Calculated properties

When Al2S2Se (I41md) is calculated with GGA-PBEsol, the electron band mass is 0.35 m0.

We ran rev-vdW-DF2 on Zn2Ca2Sr (Cmmm) and found that its electronic density of states near the Fermi level (within about 0.2 eV) is 0.808 states/eV per atom.